DFT results

W(110) (clean surface), tetraisopropoxohafnium adsorbed on a full inhibitor layer of acetic acid (bound by AcOH → C2H3O2* + ½ H2; 7.4 per nm²), surface cell area 1.48 nm² | transition-state theory on rev-vdW-DF2//r2SCAN+rVV10 (remark: not checked against measurements; with estimated vibrations) | log10 of the rate coefficient for molecular desorption in s⁻¹ at 150 °C 12.2
Ti + Hg system (two neutral atoms in free space), lowest state found, head-on (180° c.m. scattering), c.m. energies | scalar-relativistic MP2 (remark: not checked against measurements) | minimum internuclear distance at a collision energy of 1 eV 2.358 Å | minimum internuclear distance at a collision energy of 3 eV 2.051 Å | minimum internuclear distance at a collision energy of 10 eV 1.728 Å | minimum internuclear distance at a collision energy of 30 eV 1.430 Å | minimum internuclear distance at a collision energy of 100 eV 1.125 Å
gaseous MoClBr2⁻, quintet, anion of: dibromochloromolybdenum | ωB97X-D3(BJ) | Mo-Cl internuclear distance 2.391 Å | length of the shortest bond between central Mo and ligand Br 2.486 Å | center-to-ligand d_max(Mo–Br) 2.536 Å | bond angle ∠(Br–Mo–Br) 107 deg | minimum bond angle θ(Br–Mo–Cl) 106 deg | max. bond angle Br-Mo-Cl 147 deg
gaseous InEt2Cl⁺, doublet, cation of: chlorodiethylindium | ωB97X-D3(BJ) | In Hirshfeld charge 0.75 e | least positive Hirshfeld charge on one ethyl ligand 0.11 e | most positive Hirshfeld charge on one ethyl ligand 0.29 e | Cl Hirshfeld charge -0.15 e | Hirshfeld ρ_s(In) 0.13 | lowest Hirshfeld spin population on one ethyl ligand 0.12